Computed values

NbFe$_{2}$In (Fm$\bar{3}$m, cubic), (110) biaxial strain, ε$_{∥}$ = +2%, ε$_{⊥}$ = 0 by r2SCAN → E$_{strained}$ − E$_{unstrained}$ 16.34 meV/atom, direction-averaged in-plane stress σ$_{ip}$ (positive for tension) 8.817 GPa
BeCd2ZnTe4 (R3m), +3% biaxial strain in the (0001) plane, other dimensions held by r2SCAN → E$_{strained}$ − E$_{unstrained}$ 16.01 meV/atom, direction-averaged in-plane stress σ$_{ip}$ (positive for tension) 2.638 GPa
indium(III) phosphide, +1.2% shear, axes [110] and [001] by r²SCAN+SOC → E$_{strained}$ − E$_{unstrained}$ 0.531 meV/atom, shear stress component 0.551 GPa
mercuric telluride (F$\bar{4}$3m, cubic), (001)-plane biaxial strain: +2.4% by LAK → E$_{strained}$ − E$_{unstrained}$ 4.439 meV/atom, direction-averaged in-plane stress σ$_{ip}$ (positive for tension) 0.777 GPa
In$_{2}$BiSbSe$_{4}$ (P2/m, monoclinic), (001)-plane biaxial strain: -0.8% by PBEsol → E$_{strained}$ − E$_{unstrained}$ 0.706 meV/atom, direction-averaged in-plane stress σ$_{ip}$ (positive for tension) -0.535 GPa
Ga$_{2}$Al$_{3}$P$_{4}$As (Imm2, orthorhombic), (010)-plane biaxial strain: +2.4% by PBEsol → E$_{strained}$ − E$_{unstrained}$ 12.65 meV/atom, direction-averaged in-plane stress σ$_{ip}$ (positive for tension) 3.967 GPa
Ag$_{3}$AsSe$_{4}$ (P$\bar{4}$3m, cubic), (111)-plane biaxial strain: -0.8% by PET-OMAD-S (machine-learned potential) → E$_{strained}$ − E$_{unstrained}$ 0.738 meV/atom, direction-averaged in-plane stress σ$_{ip}$ (positive for tension) -0.557 GPa
D0a TiCu$_{3}$, -3% strain applied along the [010] axis by EAM (force field) → E$_{strained}$ − E$_{unstrained}$ 1.182 meV/atom, uniaxial tensile stress (negative in compression) -1.404 GPa
B3 beryllium selenide, (111)-plane biaxial strain: -1.2% by SevenNet-l3i5 (machine-learned potential) → E$_{strained}$ − E$_{unstrained}$ 2.727 meV/atom, direction-averaged in-plane stress σ$_{ip}$ (positive for tension) -2.116 GPa
ScInSe2 (P63/mmc), +2% biaxial strain in the (0001) plane by PBEsol → E$_{strained}$ − E$_{unstrained}$ 5.096 meV/atom, direction-averaged in-plane stress σ$_{ip}$ (positive for tension) 1.639 GPa
plattnerite (lead(IV) oxide), +1.5% strain applied along the [100] axis by B3LYP → E$_{strained}$ − E$_{unstrained}$ -0.055 meV/atom, uniaxial tensile stress (negative in compression) 0.598 GPa
ScGaAl$_{2}$N$_{4}$ (P$\bar{4}$2m, tetragonal), (001) biaxial strain, ε$_{∥}$ = +1.5%, ε$_{⊥}$ = 0 by PET-MAD-S 1.6+D3(BJ) (machine-learned potential) → E$_{strained}$ − E$_{unstrained}$ 6.279 meV/atom, direction-averaged in-plane stress σ$_{ip}$ (positive for tension) 5.654 GPa